amorphous In-Ga oxide (In:Ga = 2:1), O atom (bonded to 1 In and 2 Ga; 2.75 Å from the defect) at interstitial H (charge +1; as a hydroxyl; nearest metals In at 2.4 Å, In at 2.4 Å, In at 3.0 Å, Ga at 3.1 Å and Ga at 3.1 Å) | HSE06 on r²SCAN geometries (remark: such values missed their lab check; a learned potential made the glass) | quadrupole coupling C_Q of ¹⁷O: 5.97 MHz
amorphous indium-gallium oxide (1:1 In:Ga), O atom (bonded to 2 In and 1 Ga at 1.87 to 2.12 Å), sample 8, generated by quenching, no defect introduced | LAK on r²SCAN geometries (remark: such values missed their lab check; a learned potential made the glass) | quadrupole coupling C_Q of ¹⁷O: 5.93 MHz
amorphous gallium-zinc oxide (1:1 Ga:Zn), O atom (bonded to 1 Ga and 2 Zn; 3.33 Å from the defect) at an O vacancy (charge 0; the missing O was bonded to 3 Ga; nearest metals Ga at 1.5 Å, Ga at 1.9 Å, Ga at 2.1 Å, Zn at 3.2 Å and Zn at 3.6 Å) | LAK on r²SCAN geometries (remark: such values missed their lab check; a learned potential made the glass; includes a lasting rearrangement of the glass) | quadrupole coupling C_Q of ¹⁷O: 4.13 MHz
a-InGaZnO (In:Ga:Zn = 3:1:2), O atom (bonded to 3 In and 1 Zn; 3.70 Å from the defect) at an O vacancy (charge +2; the missing O was bonded to 2 In, 1 Ga and 1 Zn; nearest metals In at 2.0 Å, Ga at 2.1 Å, In at 2.6 Å, Zn at 2.8 Å and Zn at 3.2 Å) | r2SCAN (remark: such values missed their lab check; a learned potential made the glass; includes a lasting rearrangement of the glass) | quadrupole coupling C_Q of ¹⁷O: 1.76 MHz | field-gradient asymmetry η: 0.30
amorphous gallium-zinc oxide (2:1 Ga:Zn), O atom (bonded to 3 Ga; 2.77 Å from the defect) at an O vacancy holding one H (charge -1; as H on metal; the missing O was bonded to 3 Ga; nearest metals Ga at 1.5 Å, Ga at 1.7 Å, Ga at 2.1 Å, Zn at 3.6 Å and Ga at 3.6 Å) | HSE06 on r²SCAN geometries (remark: such values missed their lab check; a learned potential made the glass; metals trap two of the electrons) | quadrupole coupling C_Q of ¹⁷O: 7.05 MHz
amorphous InGaZnO4 (cooled at 3 K/ps), O atom (bonded to 1 In and 2 Ga at 1.86 to 2.15 Å), defect-free, quenched sample 6 | LAK on r²SCAN geometries (remark: such values missed their lab check; a learned potential made the glass) | quadrupole coupling C_Q of ¹⁷O: 3.73 MHz
amorphous indium-gallium oxide (1:5 In:Ga), O atom (bonded to 1 In and 2 Ga; 3.38 Å from the defect) at an O vacancy holding two H (charge +2; as one H on metal and a hydroxyl; the missing O was bonded to 1 In and 2 Ga; nearest metals Ga at 1.8 Å, Ga at 1.9 Å, In at 2.3 Å, Ga at 3.1 Å and Ga at 3.3 Å) | r2SCAN (remark: such values missed their lab check; a learned potential made the glass) | quadrupole coupling C_Q of ¹⁷O: 5.86 MHz | field-gradient asymmetry η: 0.39
a-InGaZnO (In:Ga:Zn = 4:2:3), O atom (bonded to 2 In and 2 Zn; 2.78 Å from the defect) at an O vacancy holding one H (charge -1; as H on metal; the missing O was bonded to 1 In, 1 Ga and 2 Zn; nearest metals Zn at 1.6 Å, Ga at 1.7 Å, Zn at 2.0 Å, In at 2.6 Å and Zn at 3.2 Å) | HSE06 on r²SCAN geometries (remark: such values missed their lab check; a learned potential made the glass; it may ionize in a larger cell; metals trap two of the electrons, and in HSE06 such forms are almost never as stable as charge +1) | quadrupole coupling C_Q of ¹⁷O: -3.58 MHz
amorphous indium-zinc oxide (2:1 In:Zn), O atom (bonded to 3 In; to 4 In without the defect; 2.35 Å from the defect) at an O vacancy (charge +2; the missing O was bonded to 3 In; nearest metals In at 2.0 Å, In at 2.5 Å, In at 3.4 Å, In at 3.5 Å and In at 3.7 Å) | r2SCAN (remark: such values missed their lab check; a learned potential made the glass) | quadrupole coupling C_Q of ¹⁷O: 5.14 MHz | field-gradient asymmetry η: 0.60
amorphous gallium-zinc oxide (1:2 Ga:Zn), O atom (bonded to 1 Ga and 3 Zn; 2.95 Å from the defect) at an O vacancy (charge 0; the missing O was bonded to 2 Ga and 1 Zn; nearest metals Zn at 1.5 Å, Ga at 1.9 Å, Ga at 2.4 Å, Zn at 3.2 Å and Zn at 3.4 Å) | HSE06 on r²SCAN geometries (remark: such values missed their lab check; a learned potential made the glass) | quadrupole coupling C_Q of ¹⁷O: -2.73 MHz
amorphous gallium-zinc oxide (5:1 Ga:Zn), O atom (bonded to 3 Ga and 1 Zn; 2.90 Å from the defect) at an O vacancy holding two H (charge +2; as one H on metal and a hydroxyl; the missing O was bonded to 3 Ga; nearest metals Ga at 1.8 Å, Ga at 2.0 Å, Ga at 2.2 Å, Ga at 3.1 Å and Zn at 3.6 Å) | LAK on r²SCAN geometries (remark: such values missed their lab check; a learned potential made the glass) | quadrupole coupling C_Q of ¹⁷O: -1.93 MHz
a-InGaZnO (In:Ga:Zn = 3:1:1), O atom (bonded to 2 In and 2 Ga; 2.77 Å from the defect) at an O vacancy holding two H (charge +2; as one H on metal and a hydroxyl; the missing O was bonded to 1 In and 2 Ga; nearest metals Ga at 1.9 Å, Ga at 2.2 Å, In at 2.8 Å, In at 3.4 Å and In at 3.5 Å) | r2SCAN (remark: such values missed their lab check; a learned potential made the glass) | quadrupole coupling C_Q of ¹⁷O: 2.71 MHz | field-gradient asymmetry η: 0.40